Simulation summary

binary-encounter-Bethe (BEB) theory on Hartree-Fock orbitals with an ωB97M-V threshold predicts that gaseous La(vinyl)3 (name: trivinyllanthanum) (remark: not checked against measurements) has a total electron-impact ionization cross section at 10 eV of 0.405 Å², a total electron-impact ionization cross section at 12 eV of 2.19 Å², a total electron-impact ionization cross section at 15 eV of 4.80 Å², a total electron-impact ionization cross section at 20 eV of 9.06 Å², a total electron-impact ionization cross section at 30 eV of 14.9 Å² and a total electron-impact ionization cross section at 50 eV of 19.7 Å².
r2SCAN gives a Zn atom (neighbours O at 1.87, 1.92 and 1.93 Å; nearest metal Ga at 3.01 Å; 2.61 Å from the defect) at an O vacancy (charge +2; the missing O was bonded to 2 Ga and 1 Zn; nearest metals Zn at 2.6 Å, Zn at 3.0 Å, Ga at 3.1 Å, Ga at 3.2 Å and Ga at 3.6 Å) in Ga-Zn-O in the amorphous phase (Ga:Zn at. ratio 2:1) (remark: such values missed their lab check; a learned potential made the glass) a quadrupole coupling C_Q of ⁶⁷Zn of 53.2 MHz and a field-gradient asymmetry η of 0.16.
ωB97M-V/C-PCM//B3LYP-D4 predicts that the splitting of the silicon model compound SiH2(SiH3)-SiH3 at the Si-Si bond by the F⁻ anion in water (no further explicit waters, etchant at 1 mol/L, associative path) (remark: this method missed its lab check; no saddle was found, so a constrained structure stands in for it; with so few waters the separated reactants lie too high, so the etchant seems too reactive) has a Gibbs energy of the first transition state relative to the separated reactants (Si-F forms, 25 °C) of 0.3 kJ/mol and a Gibbs energy of the second transition state relative to the separated reactants (Si-Si breaks, 25 °C) of 23.5 kJ/mol.
r2SCAN on r2SCAN+rVV10 geometries predicts that a surface O atom (bonded to H and 2 La, and to C of the adsorbate; donating an H bond to O; 0.1 Å above the adsorbate-free surface's top heavy atom) beside intact adsorbed HCOOH on hydroxylated (0001) surface of hexagonal La2O3 with 10.0 OH groups per nm² (coverage 0.83 per nm²) (remark: one of several forms of this termination; the surface is metastable, as it has a lower form; at best metastable, as a reacted form is lower; a bond of the surface opens) has a Bader charge of O (ground state) of -1.22 e.